B2GP-PLYP-D3(BJ)//ωB97X-D3(BJ) predicts that the SH⁺ + Bi + 2e⁻ fragmentation channel of gas-phase Bi(SH) under electron ionization (remark: not checked against measurements) has a thermochemical threshold energy at 0 K of 12.55 eV.
DFT (LDA) predicts that polar orthorhombic (Pca21) HfO2 with C on 3.12% of the cation sites (stress-free, one quasi-random Hf31CO64 cell, uniform polarization reversal through the tetragonal structure) (remark: not checked against measurements; the tetragonal structure is distorted) has a switching barrier of 96.2 meV per formula unit, an energy of the reversed state relative to the start, with the dopants left in place of 0.0 meV per formula unit and a spontaneous polarization (half the charge switched along c) of 54.3 μC/cm².
r2SCAN+rVV10//rev-vdW-DF2 predicts that breakdown of Al(CH3)2ClF already adsorbed on Al/Ir-terminated IrAl(110) into Al(CH3)ClF* and CH3* (remark: this method puts whole depositions too far uphill) has a reaction energy (each species adsorbed separately) of -0.56 eV.
transition-state theory on optB88-vdW//r2SCAN+rVV10 gives H2O adsorbed on a full inhibitor layer of ethanethiol (bound by EtSH → C2H5S* + ½ H2; 6.1 per nm²) on bare copper(111) (1.48 nm² cell) (remark: r2SCAN+rVV10 missed its lab check on layers' densities and losses) a Arrhenius activation energy of molecular desorption (250 °C) of 0.03 eV, a log10 of the rate constant of molecular desorption in s⁻¹ (150 °C) of 12.8, a log10 of the rate constant of molecular desorption in s⁻¹ (250 °C) of 12.9, a log10 of the rate constant of molecular desorption in s⁻¹ (350 °C) of 12.9 and a log10 of the rate constant of molecular desorption in s⁻¹ (450 °C) of 12.9.